DFT results

[r²SCAN] Hf1 O8 Sn3 (Pmmm), neutral Vac_O (site 2 of 4), pure-element reservoirs, 24-atom supercell: energy of formation = 4.73 eV
[PET-MAD-S 1.6 (machine-learned potential)] Ti2CN (P4/mmm), neutral Ti vacancy (next to 4 C and 2 N), 32-atom cell, from the pure elements: energy of formation = 6.57 eV